Cl-Si(100) (2×1, singly terminated dimer atoms) relative to a-HfO2 at a surface OH coverage of 6.7 nm⁻², initial uptake of MoO2Cl2 after the inhibitor butanethiol (100 Pa; a full layer wherever it stays), 10 Pa precursor partial pressure by transition-state theory on rev-vdW-DF2//r2SCAN+rVV10 (no better than guessing on published processes) (remark: this method missed its lab check on sticking probabilities; first steps on ideal surfaces, not a film's selectivity; one patch of a glass that a learned potential made; the limits are for a further step that takes 1 s or no time; this approach missed its lab check on selectivity) -> lower bound on log10 of the ratio of the uptake rate on Cl-terminated Si to that on HfO2 at 250 °C -14.3, upper limit at 250 °C of log10(uptake rate on Cl-terminated Si / uptake rate on HfO2) -3.4